{"formula": "amorphous InGaZnO4", "case": "O atom (neighbours Ga at 2.04 Å (which has 5 O), In at 2.05 Å (5 O), In at 2.18 Å (6 O); 2.61 Å from the defect) at interstitial H (charge -1; as H on metal; nearest metals Zn at 1.7 Å, Zn at 1.7 Å, In at 2.6 Å, Ga at 3.3 Å and Zn at 3.3 Å)", "xc": "r²SCAN", "remark": "not checked against measurements; a learned potential made the glass; usually not the lowest form at this charge; without the cell's charged background, about 0.2 eV higher per unit of positive charge; with the core hole its sign may differ", "initial-state O 1s core-level binding energy shift relative to the O average in the defect-free film [eV]": -0.71, "initial-state O 1s core-level shift (CLS) from the same atom's binding energy in the pristine structure [eV]": -0.63}